Calculated properties

In2Ga3AsSb4 in Cm, #8, neutral Sb-on-Ga antisite defect (Sb_{Ga}) (site 2 of 3), cell size N_atoms = 30 by PBEsol (remark: doubtful) -> total spin magnetic moment of the cell 0.444 Bohr magnetons, largest atomic spin magnetic moment 0.041 Bohr magnetons
Fe5Al8 in I-43m, #217, Cr atom occupying a Fe lattice site (Cr_{Fe}) (13-fold site), 1 in every 10 substituted by PBEsol (remark: doubtful) -> total spin magnetic moment of the cell 14.44 Bohr magnetons
MgZnSe2 in Cm, Al substituting for Zn (site 1 of 2), under +0.8% of biaxial strain in the (10-10) plane ({211} on the underlying cubic axes), 1 in 8 by HSE06 (remark: doubtful) -> total spin magnetic moment of the cell 0.000 Bohr magnetons, largest atomic spin magnetic moment 0.000 Bohr magnetons
In2S3 in R-3c, #167, Ti atom occupying an In lattice site (Ti_{In}), 1 in every 16 substituted by r2SCAN (remark: doubtful: the run may have ended in a false, metastable or unconverged electronic or spin state) -> total spin magnetic moment of the cell 0.926 Bohr magnetons, largest atomic spin magnetic moment 0.741 Bohr magnetons
geikielite (MgTiO3), Mo atom occupying a Ti lattice site (Mo_{Ti}), 1 in every 8 substituted by LAK -> total spin magnetic moment of the cell 2 Bohr magnetons, largest atomic spin magnetic moment 1.596 Bohr magnetons
La2SeF2Cl2 in R-3m, #166, neutral missing La atom (v_{La}), cell size N_atoms = 28 by r2SCAN+D3(BJ) (remark: doubtful: the cell, or its vacuum, may be too small for this result) -> total spin magnetic moment of the cell 1 Bohr magnetons, largest atomic spin magnetic moment 0.673 Bohr magnetons
Hg2ZnSTe2 in I-4m2, #119, Sb atom occupying a S lattice site (Sb_{S}), 1 in every 5 substituted by MS-B86bl (remark: doubtful) -> total spin magnetic moment of the cell 0.374 Bohr magnetons, largest atomic spin magnetic moment 0.045 Bohr magnetons
ZrW2O8 in Pmn21, #31, La atom occupying a Zr lattice site (La_{Zr}), 1 in every 4 substituted by HLE16 -> total spin magnetic moment of the cell 1.002 Bohr magnetons, largest atomic spin magnetic moment 0.275 Bohr magnetons
Sr2PdO4 in Pbam, #55, Cl atom occupying an O lattice site (Cl_{O}) (next to 1 Pd), 1 in every 16 substituted by r2SCAN -> total spin magnetic moment of the cell 0.998 Bohr magnetons, largest atomic spin magnetic moment 0.497 Bohr magnetons
LuPO4 in I41/a, neutral Li interstitial, 24-atom cell by r2SCAN -> total spin magnetic moment of the cell 1 Bohr magnetons, largest atomic spin magnetic moment 0.155 Bohr magnetons
Rb3RhF6 in P-1, #2, neutral missing Rb atom (v_{Rb}) (7-fold site), cell size N_atoms = 30 by r2SCAN -> total spin magnetic moment of the cell 1 Bohr magnetons, largest atomic spin magnetic moment 0.323 Bohr magnetons
RbSr2O6I in R-3, #148, Se atom occupying an I lattice site (Se_{I}), 1 in every 4 substituted by r2SCAN -> total spin magnetic moment of the cell 1 Bohr magnetons, largest atomic spin magnetic moment 0.158 Bohr magnetons
fergusonite YNbO4 in C2/c, Re substituting for Y, 1 in 8 by r2SCAN -> total spin magnetic moment of the cell 2 Bohr magnetons
CaGe2O5 in P-1, Ir substituting for Ge (site 3 of 3), 1 in 8 by r2SCAN+rVV10 -> total spin magnetic moment of the cell 1 Bohr magnetons, largest atomic spin magnetic moment 0.436 Bohr magnetons
MoZnInF6 in P312, neutral In interstitial, 27-atom cell by PBEsol (remark: doubtful) -> total spin magnetic moment of the cell 10 Bohr magnetons
Ga2AlAs2Sb in Pm, #6, neutral missing As atom (v_{As}) (site 2 of 4), cell size N_atoms = 24 by SCAN (remark: doubtful: the moment doesn't fit the electron count, so bands are partly filled on this k-mesh) -> total spin magnetic moment of the cell 0.629 Bohr magnetons, largest atomic spin magnetic moment 0.048 Bohr magnetons
Ta3S5 in P1, Cl substituting for S (site 10 of 10), 10% Cl by PBEsol (remark: doubtful) -> total spin magnetic moment of the cell 0.000 Bohr magnetons, largest atomic spin magnetic moment 0.000 Bohr magnetons
Cs2AgCuBr6 in I4/mmm, #139, Ba atom occupying a Cs lattice site (Ba_{Cs}), 12.5% Ba-doped by r2SCAN0 -> total spin magnetic moment of the cell 0.998 Bohr magnetons, largest atomic spin magnetic moment 0.146 Bohr magnetons
Co2Pd3 in R-3m, #166, neutral missing Co atom (v_{Co}), cell size N_atoms = 35 by r2SCAN -> total spin magnetic moment of the cell 32.16 Bohr magnetons, largest atomic spin magnetic moment 2.180 Bohr magnetons
CdSbO3 in R3, neutral F interstitial, 30-atom cell by vdW-DF-cx (remark: doubtful) -> total spin magnetic moment of the cell 0.124 Bohr magnetons, largest atomic spin magnetic moment 0.032 Bohr magnetons
MgCdIn4O8 in C2/m, #12, neutral missing In atom (v_{In}) (4-fold site), cell size N_atoms = 28 by PBEsol -> total spin magnetic moment of the cell 3 Bohr magnetons, largest atomic spin magnetic moment 0.638 Bohr magnetons
reidite (ZrSiO4) in I41/a, #88, Ru atom occupying a Zr lattice site (Ru_{Zr}), 1 in every 4 substituted by LDA -> total spin magnetic moment of the cell 2 Bohr magnetons, largest atomic spin magnetic moment 1.425 Bohr magnetons
Cs2NaCrF6 in Fm-3m, #225, neutral missing Cr atom (v_{Cr}), cell size N_atoms = 40 by PBEsol -> total spin magnetic moment of the cell 6 Bohr magnetons, largest atomic spin magnetic moment 1.885 Bohr magnetons
K2HgTe2 in Ibam, #72, Sb atom occupying a Te lattice site (Sb_{Te}), 1 in every 12 substituted by LDA -> total spin magnetic moment of the cell 1 Bohr magnetons, largest atomic spin magnetic moment 0.752 Bohr magnetons
Mg3Cd3S5Se in Pm, #6, neutral missing Mg atom (v_{Mg}) (site 1 of 3), cell size N_atoms = 24 by PBEsol+SOC (remark: doubtful: the moment doesn't fit the electron count, so bands are partly filled on this k-mesh) -> total spin magnetic moment of the cell 1.463 Bohr magnetons, largest atomic spin magnetic moment 0.292 Bohr magnetons, highest atom-resolved orbital moment mL in absolute value 0.007 Bohr magnetons
K2NaRhH6 in P-3m1, #164, Ca atom occupying a K lattice site (Ca_{K}), 1 in every 12 substituted by HSE06 (remark: doubtful) -> total spin magnetic moment of the cell 0.500 Bohr magnetons, largest atomic spin magnetic moment 0.043 Bohr magnetons
CaPdO3 in Cmcm, neutral Pd-on-Ca antisite, 30-atom cell by BEEF-vdW -> total spin magnetic moment of the cell 1.999 Bohr magnetons, largest atomic spin magnetic moment 0.955 Bohr magnetons
Hf3Zr2S4Se6, Bi substituting for Hf (next to 6 Se) in a sheet, 1 in 6 by r2SCAN (remark: doubtful: the moment doesn't fit the electron count, so bands are partly filled on this k-mesh) -> total spin magnetic moment of the cell 0.667 Bohr magnetons, largest atomic spin magnetic moment 0.108 Bohr magnetons
ordered InSe0.75S0.25 in P3m1, #156, Br atom occupying a Se lattice site (Br_{Se}) (site 3 of 3), 8.33% Br-doped by rev-vdW-DF2 (remark: doubtful: the moment doesn't fit the electron count, so bands are partly filled on this k-mesh) -> total spin magnetic moment of the cell 0.556 Bohr magnetons, largest atomic spin magnetic moment 0.039 Bohr magnetons
TlSe-type In0.5Ga0.5Te in I4/mcm, #140, Nb atom occupying a Ga lattice site (Nb_{Ga}), 1 in every 8 substituted by r2SCANh (remark: doubtful) -> total spin magnetic moment of the cell 2 Bohr magnetons
ZnN6 in C2, #5, Au atom occupying a Zn lattice site (Au_{Zn}), 12.5% Au-doped by LDA -> total spin magnetic moment of the cell 1 Bohr magnetons, largest atomic spin magnetic moment 0.360 Bohr magnetons
Rh3Bi2S2 in R-3m, Mn substituting for Rh, 1 in 12 by HSEsol (remark: doubtful) -> total spin magnetic moment of the cell 6.305 Bohr magnetons